Formula & Space group & System & Theory & Remark & Result \\
\hline
Cu2MnPbS4 & I-42m & - & MS2 & - & net moment 0.4 μB/atom \\
ordered PbSe$_{0.5}$Te$_{0.5}$ & P4/mmm, tetragonal & +1.5% [110] uniaxial strain & DFT (PBE) & without LO-TO splitting & top optical phonon 77 cm-1 \\
ZnTaO$_3$ & Pm$\bar{3}$m, cubic & - & vdW-DF & without LO-TO splitting & top optical phonon 519 cm-1 \\
scandium aluminate & R3c, rhombohedral & ε$_{biax}$ = +3% in the (0001) plane, all other strains zero & DFT (PBE) & - & hole mass (harmonic mean over directions) 0.996 m_e; energy relative to the unstrained cell 26.84 meV/atom; mean in-plane stress, positive in tension 13.81 GPa \\
HfMoN$_2$ & P$\bar{3}$m1, trigonal & - & DFT (PBE) & doubtful: the k-mesh, or the interpolation on it, may be too coarse & density of states within about 0.2 eV of the Fermi level 0.283 states/eV per atom; mean Fermi velocity 3.465 10⁵ m/s \\
GaAlSb2 & R3m & - & HSE06@PBE & - & computed smallest direct gap 0.625 eV \\
Mn$_2$FeCo & Immm, orthorhombic & +1.6% (001) biaxial strain & DFT (PBEsol) & - & spin polarisation near the Fermi level 37.34 %; mean in-plane stress, positive in tension 6.433 GPa \\
TaNbVN$_3$ & P$\bar{6}$, hexagonal & - & DFT (PBEsol) & - & energy of formation -1.3 eV/atom \\
ZrSnTe$_4$ & - & isolated sheet, uniaxial ε = +2.4% along the shortest lattice translation & DFT-LDA & - & transverse strain in the plane -0.579 % \\
Ti$_2$Ta$_2$Ru$_5$Al & Amm2, orthorhombic & +2% [001] uniaxial strain & r2SCAN meta-GGA & - & computed band gap 0.0 eV \\
ScTe & P63/mmc & - & DFT (PBE) & - & density of states within about 0.2 eV of the Fermi level 0.532 states/eV per atom \\
SrMg & Pm-3m & - & DFT (PBE) & - & elastic constant C44 19.30 GPa; Poisson's ratio (Hill average) 0.253; longitudinal speed of sound in a polycrystal 3.748 km/s; transverse speed of sound in a polycrystal 2.155 km/s; elastic Debye temperature 214.4 K \\